DFT results

| Crystal | Space group | Case | Theory | Remark | Result |
|---|---|---|---|---|---|
| Ba5Bi3 | P63/mcm | - | r2SCAN+rVV10 | - | α_a (300 K) 9.9 ppm/K; axial thermal expansivity (1/b)(db/dT) at room temperature 9.9 ppm/K; linear thermal expansion coefficient along the c axis at room temperature 36.0 ppm/K |
| NbOI3 (niobium oxide triiodide) | #5 | - | r2SCAN+rVV10 and r2SCAN | signs depend on the cell's orientation | piezoelectric matrix element d14 (strain-charge form) 0.0 pC/N; piezoelectric matrix element d16 (strain-charge form) -3.5 pC/N; piezoelectric matrix element d21 (strain-charge form) 4.5 pC/N; piezoelectric matrix element d22 (strain-charge form) -39.2 pC/N; piezoelectric matrix element d23 (strain-charge form) 10.3 pC/N; piezoelectric matrix element d25 (strain-charge form) 2.6 pC/N |
| BaB4O7 (barium tetraborate) | #62 | p-type carriers | HSE06 + spin-orbit coupling | - | thermopower at 600 K for a doping level of 1e+18 cm⁻³ 778 uV/K; thermopower at 600 K for a doping level of 1e+19 cm⁻³ 580 uV/K; thermopower at 600 K for a doping level of 1e+20 cm⁻³ 381 uV/K; thermopower at 600 K for a doping level of 1e+21 cm⁻³ 179 uV/K |
| Ca5Ge3O11 | #2 | - | r2SCAN meta-GGA | - | frequency of the highest polar LO mode 849 cm⁻¹ |
| Ni4GeSi3 | #11 | - | DFT (PBEsol) | - | electron–phonon coupling constant λ 0.21; relative contribution of the three lowest phonon branches to λ 15 %; superconducting transition temperature 0.00 K; superconducting Tc from anisotropic theory 0.00 K; electronic heat capacity coefficient renormalised by electron-phonon coupling 5.9 mJ/(K² mol of formula units); N(E_F) for both spins 0.26 per eV per atom |
| Ca2InGaO5 | #36 | - | r2SCAN meta-GGA | - | elastic tensor component C11 279 GPa; elastic tensor component C12 87.9 GPa; elastic tensor component C13 62.5 GPa; elastic tensor component C22 227 GPa; elastic tensor component C23 99.3 GPa; elastic tensor component C33 161 GPa |
| CuNb2O6 | Pbcn | at 300 K | r2SCAN meta-GGA | - | 100 × F_cubic/F_harmonic at classical thermal displacements 15; Γ_4ph as a percentage of Γ_total for heat-carrying phonons 7; coherences' conductivity κ_C as a percentage of total lattice thermal conductivity 14 |
| X2 phase yttrium monosilicate | - | p-type carriers | HSE06 + spin-orbit coupling | - | thermopower at 900 K for a doping level of 1e+18 cm⁻³ 781 uV/K; thermopower at 900 K for a doping level of 1e+19 cm⁻³ 582 uV/K; thermopower at 900 K for a doping level of 1e+20 cm⁻³ 384 uV/K; thermopower at 900 K for a doping level of 1e+21 cm⁻³ 183 uV/K |
| Na2ZnAlF7 | #74 | electrons in the conduction band | r2SCAN + spin-orbit coupling | - | peak thermoelectric power factor per relaxation time at room temperature 3.1 ×10¹⁰ W/(m K² s); peak thermoelectric power factor per relaxation time at 600 K 8.7 ×10¹⁰ W/(m K² s); peak thermoelectric power factor per relaxation time at 900 K 16 ×10¹⁰ W/(m K² s) |
| Ag2In2SeS3 | #5 | - | HSE06 + spin-orbit coupling | - | electrical conductivity per relaxation time σ/τ of the undoped material at 900 K 0.0012 ×10¹⁸ per Ω m s |
| NaO3 (sodium ozonide) | #44 | - | r2SCAN meta-GGA | - | E_f -0.62 eV atom⁻¹ |
| GaAlTe2 | #187 | - | r2SCAN meta-GGA | signs depend on the cell's orientation | SHG coefficient d22 -41.2 pm/V |
| Rb2NaHoF6 | #87 | electrons in the conduction band | HSE06 hybrid DFT | - | peak thermoelectric power factor per relaxation time at room temperature 3.0 ×10¹⁰ W/(m K² s); peak thermoelectric power factor per relaxation time at 600 K 8.3 ×10¹⁰ W/(m K² s); peak thermoelectric power factor per relaxation time at 900 K 15 ×10¹⁰ W/(m K² s) |
| Sc2Ti2O7 | C2/m | - | r2SCAN meta-GGA | - | frequency of the highest polar LO mode 998 cm⁻¹ |
| BaFe2OS2 | Pmmn | - | r2SCAN meta-GGA | - | E_f -1.50 eV atom⁻¹ |
| InVO2(SeO3)2 | #6 | electrons in the conduction band | r2SCAN + spin-orbit coupling | - | peak thermoelectric power factor per relaxation time at room temperature 13 ×10¹⁰ W/(m K² s); peak thermoelectric power factor per relaxation time at 600 K 19 ×10¹⁰ W/(m K² s); peak thermoelectric power factor per relaxation time at 900 K 22 ×10¹⁰ W/(m K² s) |
| BaCa2O3 | #164 | - | r2SCAN meta-GGA | - | nearest-neighbour Ca–O distance 2.45 angstrom; nearest-neighbour Ba–O distance 2.68 angstrom |
| Sr2ZnSbN | #11 | electrons in the conduction band | r2SCAN + spin-orbit coupling | The undoped crystal's own electrons and holes change the coefficient by 10 μV/K or more up to 10¹⁸ per cm³ at 600 K and up to 10¹⁹ at 900 K, and the second set's often at heavier doping and lower temperature too. Those values, of which some even have their sign reversed, hang on the gap, and on giving electrons and holes the same relaxation time. r2SCAN usually makes a gap too narrow. HSE06 gives these bands a gap of 1.00 eV | thermopower at room temperature for a doping level of 1e+18 cm⁻³ -584 uV/K; thermopower at room temperature for a doping level of 1e+19 cm⁻³ -387 uV/K; thermopower at room temperature for a doping level of 1e+20 cm⁻³ -198 uV/K; thermopower at room temperature for a doping level of 1e+21 cm⁻³ -56 uV/K |
| YBiO4 | #15 | - | r2SCAN meta-GGA | - | high-frequency dielectric constant 5.34; lattice contribution to the static dielectric constant 13.7; refractive index n 2.31; birefringence Δn 0.191; reflectance in the transparent region below the gap 0.157; electronic dipole polarizability 11.2 Å³ per formula unit |
| Ca6VN5 | #193 | at 300 K | r2SCAN meta-GGA | - | κ_lat (a axis) 2.9 W/(m·K); phonon thermal conductivity along b 2.9 W/(m·K); κ_L,c 4.2 W/(m·K) |
| CaCuSeF | #129 | - | r2SCAN meta-GGA | - | position of the strongest infrared absorption band 254 cm⁻¹; intensity of the strongest IR band 480 km/mol; total infrared absorption intensity 1262 km/mol; frequency of the highest polar LO mode 431 cm⁻¹ |
| Ca2MnWO6 | R3 | - | r2SCAN+U | - | specific heat capacity at constant volume c_V (T = 298 K) 0.474 J g⁻¹ K⁻¹ |
| MgGa2TiO6 | #146 | - | r2SCAN meta-GGA | - | high-frequency dielectric constant 4.38; lattice contribution to the static dielectric constant 13.0; refractive index n 2.09; birefringence Δn 0.072; reflectance in the transparent region below the gap 0.125; electronic dipole polarizability 12.6 Å³ per formula unit |
| Ba3B2S6 | #15 | at 600 K | r2SCAN+rVV10 | - | lattice thermal conductivity κ_L of an individual 100 nm crystallite along the a axis 0.88 W/(m·K); lattice contribution to the thermal conductivity along b within one grain of size 100 nm 0.77 W/(m·K); c-axis κ_ph within one 100 nm crystallite 0.67 W/(m·K) |